orthorhombic CrCS (Pmn21, #31) / r2SCAN (remark: doubtful: the cell's symmetry or starting geometry may have kept it from a lower structure) / density of states N(E) averaged over approximately E_F ± 0.2 eV 0.594 states/eV per atom